Calculated properties

Compound	Space group	Method	Result
La₂Pd₉Sn₄	P3̄m1, #164	r2SCAN	ε″ (interband, 0.5 eV) 88; ε″ (interband, 0.75 eV) 47; ε″ (interband, 1 eV) 42; ε″ (interband, 1.25 eV) 24; ε″ (interband, 1.5 eV) 14; ε″ (interband, 2 eV) 8.0
Mg₂Rh₄Zn₃	C2/m, #12	r2SCAN	absorption cross section per unit volume of a small sphere in water from 400 to 700 nm 20 μm²/μm³; absorption cross section per unit volume of a small sphere in water from 700 to 1350 nm 4.3 μm²/μm³
Au₂Al	Pnma, #62	r2SCAN	incompressibility 136 GPa
YPu₂F₈	C2/m, #12	HSE06	calculated band gap Eg 0.00 eV
Rb3AgMg2Br9	P-3m1	r²SCAN+rVV10	site-projected magnetic moment of Ag 0.28 μ_B
Li₁₅Au₄	I4̄3d, #220	r2SCAN	D(EF) with spin-orbit interaction 0.30 per eV per atom
Nb5Ga2Sn	Fmmm	r2SCAN	mean Bader charge on niobium atoms 0.58 e; mean Bader charge on gallium atoms -0.95 e; mean Bader charge on tin atoms -0.99 e
HfZrTiNb	P4mm	r2SCAN	ε″ (interband, 0.5 eV) 69; ε″ (interband, 0.75 eV) 60; ε″ (interband, 1 eV) 55; ε″ (interband, 1.25 eV) 38; ε″ (interband, 1.5 eV) 29; ε″ (interband, 2 eV) 24
MgAu₄Al₃	I4/mmm, #139	r2SCAN	volume per atom 16.4 Å^3/atom
Sr4AlSb4	P42/nmc	r²SCAN+rVV10	mean Bader charge on strontium atoms 1.41 e; mean Bader charge on aluminum atoms 1.57 e; mean Bader charge on antimony atoms -1.81 e
LaMnCo₂	R3̄m, #166	r2SCAN	mean Bader charge on lanthanum atoms 1.34 e; mean Bader charge on manganese atoms 0.11 e; mean Bader charge on cobalt atoms -0.72 e
Mn4Ni4GeSi3	Pm	r2SCAN	occupation n_3d per Mn atom 5.8; DOS-weighted average of E − EF over occupied Mn 3d states -2.79 eV; occupation n_3d per Ni atom 8.9; DOS-weighted average of E − EF over occupied Ni 3d states -2.61 eV; occupation n_4s per Ge atom 1.5; DOS-weighted average of E − EF over occupied Ge 4s states -9.92 eV